Q: What does PBEsol give for orthorhombic ordered Ga0.5Al0.5P0.75Sb0.25 in Cmm2, No. 35?
A: The electron effective mass m* is 0.18 m_0.